{"compound": "amorphous Ga2O3", "system": "Ga atom (neighbours O at 1.92, 1.94, 1.98 and 2.02 Å; H at 1.58 Å; nearest metal Ga at 3.00 Å; 1.58 Å from the defect) at interstitial H (charge -1; as H on metal; nearest metals Ga at 1.6 Å, Ga at 2.5 Å, Ga at 2.6 Å, Ga at 2.8 Å and Ga at 3.7 Å)", "method": "r2SCAN", "remark": "not checked against measurements; a learned potential made the glass; usually not the lowest form at this charge; includes a lasting rearrangement of the glass; without the cell's charged background, about 0.2 eV higher per unit of positive charge; with the core hole its sign may differ", "ΔE_B(Ga 1s, initial state) with respect to the pristine-film Ga average [eV]": -0.34, "initial-state ΔBE(Ga 1s) vs. the same atom without the defect [eV]": -0.49}